Computed values

According to rev-vdW-DF2, the band of the Si-O stretch of OH bonded to Si (the higher in wavenumber of 2 such; one mode per cell) at the reacting site after the step O-Ru(EtCp)* + N2H4 → O-Ru(NHNH2)* + EtCpH (earlier: Ru(EtCp)(dmpd) binds at O-H and loses dmpd as Hdmpd; dmpd = 2,4-dimethylpentadienyl) on α-cristobalite SiO2(101) surface with 4.9 single silanol groups per nm² (slab model with a cell area of 1.6 nm²) (remark: not checked against measurements; the product may have lower forms) has an IR intensity per cell with the field normal to the surface of 27 km/mol.